Computed values

Within r2SCAN+rVV10, the CrNbSe5(100) surface in P2_1/m, monoclinic (Se termination above Se and Se) is found to have a γ_surf of 0.23 J/m^2.

Within r2SCAN+rVV10 with HSE06 band edges, a H_i center in zirconium disulfide (ZrS2) in R-3m, rhombohedral (at the chemical potential limit most favorable to the defect) is found to have a formation energy (charge +1, Fermi level at VBM) of -0.19 eV, a formation energy (charge 0, Fermi level at VBM) of 1.43 eV and a formation energy (charge -1, Fermi level at VBM) of 3.17 eV.

The (100) surface of Zr6Rh2N in C2/m (ending in Rh over 2 Zr) was studied in r2SCAN, where its out-of-plane displacement of outer rhodium atoms (positive away from the slab centre) equals -0.11 Å.

A random mixed crystal of CdTe0.5S0.5 in P6_3mc, hexagonal was studied in r2SCAN+rVV10, where its mean nearest-neighbour Cd–S distance equals 2.57 Å and its mean nearest-neighbour Cd–Te distance equals 2.80 Å.

Within r2SCAN with HSE06 band edges, Mg on K's site in K2MgH4 in I4/mmm is found to have a 0–0 transition energy for hole capture starting from charge state 0 of 3.32 eV, a relaxation energy for hole capture in charge state 0 of 1.28 eV, a peak photon energy emitted if hole capture by the 0 charge state is radiative of 2.04 eV and an emission FWHM at 300 K for hole capture in charge state 0 of 0.79 eV.

H vacancy in α-KHF2 in I4/mcm (in the growth that favours it most) was studied in r2SCAN with HSE06 band edges, where its formation energy (charge +1, Fermi level at VBM) equals -0.11 eV, its formation energy (charge 0, Fermi level at VBM) equals 0.98 eV and its formation energy (charge -1, Fermi level at VBM) equals 4.66 eV.

Within r2SCAN with HSE06 band edges, a Zn_Zr center in ordered Hf0.5Zr0.5O2 in P2_1, monoclinic (at the chemical potential limit most favorable to the defect) (remark: further charges may be stable) is found to have a formation energy for E_F in the middle of the band gap of 0.27 eV.

Within HSE06, Hf on In's site in bixbyite In2O3 in Ia-3 is found to have a net magnetic moment of the defect with charge +1 of 0 Bohr magnetons.

The (N_O + N_O) complex in α-quartz silica in P3_221, trigonal was studied in PBE0 (remark: the host may rearrange around N_O–N_O(+3); N_O–N_O(+3) may not be converged; the host may rearrange around N_O–N_O(+2)), where its triple donor level (3+/2+) above E_v equals 1.09 eV.

the β-magnesium molybdate(110) surface (O termination above O and Mg, from the bulk band edges) was studied in r2SCAN, where its electron affinity (EA) equals 3.15 eV.

Within r2SCAN, the (010) surface of La2Ti2O7 in Cmc21 (ending in O over LaO) is found to have an azimuthally averaged tensile surface stress of 1.2 N/m.

Within r2SCAN, Mg2Si2As3P in C2, monoclinic is found to have an enthalpy of formation of -0.45 eV atom⁻¹.

The (001) surface of Y3Ni2Ge3 in Cmcm (ending in Y over Ni) was studied in r2SCAN, where its work function φ equals 2.80 eV.

Within r2SCAN with HSE06 band edges, an O_i center in high-temperature clinoenstatite (magnesium metasilicate) (at the chemical potential limit most favorable to the defect) is found to have a formation energy for E_F in the middle of the band gap of 2.56 eV.

A random mixed crystal of Zn0.375Be0.625SiN2 in Pna2_1, orthorhombic was studied in r2SCAN, where its enthalpy of formation equals -1.19 eV atom⁻¹.

The (01-15) surface of Sn2TeSe in R3m (ending in Se over Sn and, on the other side, ending in SnTe over Sn) was studied in r2SCAN+rVV10, where its γ_avg equals 0.33 J/m^2 and its average isotropic surface stress (positive = tensile) equals 0.4 N/m.